{"formula": "S₂V₃", "sg": "I4/mmm", "xc": "r2SCAN+D3(BJ)", "density of states within about 0.2 eV of the Fermi energy [states/eV per atom]": 0.636, "Voigt–Reuss–Hill shear modulus [GPa]": 63.95, "polycrystalline Young's modulus (Hill) [GPa]": 153.7, "elastic stiffness coefficient c11 [GPa]": 346.1, "elastic stiffness coefficient c12 [GPa]": 87.56, "elastic stiffness coefficient c13 [GPa]": 20.59}
{"formula": "Hf₂InMo", "sg": "P4/mmm", "xc": "HSE06", "density of states within about 0.2 eV of the Fermi energy [states/eV per atom]": 0.380, "average electron speed at the Fermi level [10⁵ m/s]": 5.200, "Voigt–Reuss–Hill shear modulus [GPa]": 60.91, "polycrystalline Young's modulus (Hill) [GPa]": 158.3, "elastic stiffness coefficient c11 [GPa]": 231.2, "elastic stiffness coefficient c12 [GPa]": 93.64}
{"formula": "CdPd₂Ti", "sg": "P4/mmm", "xc": "TM", "density of states within about 0.2 eV of the Fermi energy [states/eV per atom]": 0.803, "average electron speed at the Fermi level [10⁵ m/s]": 3.326}
{"formula": "CoW₂", "sg": "I4/mcm", "xc": "revTPSS", "density of states within about 0.2 eV of the Fermi energy [states/eV per atom]": 0.857}
{"formula": "Hf₄N", "sg": "Pm3̄m", "xc": "WC", "density of states within about 0.2 eV of the Fermi energy [states/eV per atom]": 0.880}
{"formula": "CuInSb", "sg": "P2₁/m", "xc": "LDA", "density of states within about 0.2 eV of the Fermi energy [states/eV per atom]": 0.400}
{"formula": "Ti2PtAl3", "sg": "R-3m", "xc": "PBEsol", "density of states within about 0.2 eV of the Fermi energy [states/eV per atom]": 0.962, "Voigt–Reuss–Hill shear modulus [GPa]": 95.69, "polycrystalline Young's modulus (Hill) [GPa]": 236.2, "elastic stiffness coefficient c11 [GPa]": 260.2, "elastic stiffness coefficient c12 [GPa]": 70.45, "elastic stiffness coefficient c13 [GPa]": 92.25}
{"formula": "Ir2AgZn3", "sg": "Cmmm", "xc": "HSE06", "density of states within about 0.2 eV of the Fermi energy [states/eV per atom]": 0.134}
{"formula": "HfRu₂Sb₂Zr", "sg": "P4̄m2", "case": "uniaxial [110] strain of -1.2%", "xc": "PBEsol", "density of states within about 0.2 eV of the Fermi energy [states/eV per atom]": 1.301, "elastic strain energy [meV/atom]": 1.447, "stress along the uniaxial loading direction (positive for tension) [GPa]": -1.943}
{"formula": "Nb₂TaW₃", "sg": "Cmm2", "case": "at the lattice parameters of TaW₃Mo₂", "xc": "HSE06", "density of states within about 0.2 eV of the Fermi energy [states/eV per atom]": 0.594}
{"formula": "NiAs-type STi", "case": "uniaxial [11̄00] strain of -3.6%", "xc": "HSE06", "density of states within about 0.2 eV of the Fermi energy [states/eV per atom]": 0.261, "average electron speed at the Fermi level [10⁵ m/s]": 3.679, "elastic strain energy [meV/atom]": 9.194, "stress along the uniaxial loading direction (positive for tension) [GPa]": -7.133}
{"formula": "Al₃MgZn₂", "sg": "Cmmm", "xc": "OFR2", "density of states within about 0.2 eV of the Fermi energy [states/eV per atom]": 0.349}
{"formula": "Hf₂S", "sg": "P6₃/mmc", "case": "(101̄0)-plane biaxial strain: +2.4%, cell clamped out of plane", "xc": "mBEEF", "remark": "doubtful", "density of states within about 0.2 eV of the Fermi energy [states/eV per atom]": 0.488}
{"formula": "Ba₃MgO", "sg": "Pm3̄m", "xc": "PBEsol", "density of states within about 0.2 eV of the Fermi energy [states/eV per atom]": 1.016, "Voigt–Reuss–Hill shear modulus [GPa]": 12.90, "polycrystalline Young's modulus (Hill) [GPa]": 33.79, "elastic stiffness coefficient c11 [GPa]": 38.46, "elastic stiffness coefficient c12 [GPa]": 25.14, "elastic stiffness coefficient c44 [GPa]": 20.04}
{"formula": "AlCu₂Ti₃", "sg": "P4/mmm", "xc": "LDA", "density of states within about 0.2 eV of the Fermi energy [states/eV per atom]": 0.974}
{"formula": "La2TeS", "sg": "R3m", "case": "on the lattice of Y2TeS", "xc": "TM", "density of states within about 0.2 eV of the Fermi energy [states/eV per atom]": 0.184, "average electron speed at the Fermi level [10⁵ m/s]": 3.571}